{"formula": "ordered CuAlTe0.5Se1.5", "sg": "C2", "case": "substitutional Co on the Cu site (CoCu)", "xc": "DD-RSH-CAM", "transition level above valence band (+1/0) [eV]": 2.21, "transition level below conduction band (+1/0) [eV]": 0.49}
{"formula": "pseudowollastonite (CaO3Si)", "sg": "C2/c", "case": "substitutional Dy on the Ca site (DyCa), crystallographic site 4e, x/a = 0, y/b = 0.0, z/c = 0.25", "xc": "HSE06", "remark": "4f levels left out", "transition level above valence band (+1/-1) [eV]": 6.11, "transition level below conduction band (+1/-1) [eV]": 0.43}
{"formula": "LuNbO4", "sg": "P2/c", "case": "substitutional W on the Nb site (WNb)", "xc": "r²SCAN with HSE06 band edges", "remark": "further charges may be stable", "transition level above valence band (+1/0) [eV]": 3.72, "transition level below conduction band (+1/0) [eV]": 1.25}
{"formula": "TeZn", "sg": "F-43m", "case": "substitutional N on the Te site (NTe)", "xc": "HSE06", "transition level above valence band (0/-1) [eV]": 0.08, "transition level below conduction band (0/-1) [eV]": 2.24}